Crystal & Space group & Method & Volume [Å³/atom] \\
\hline
CTaW & C2/m & DFT (PBE) & 13.3 \\